crystal	space group	theory	remark	ΔH_mix relative to Fe5Pt3Ni4 (Pm) and Mn5Pt3Ni4 (Pm) [meV per atom]
Mn-Fe-Pt-Ni compound Mn3Fe2Pt3Ni4	Pm	PBEsol	not the ground state; doubtful	3.667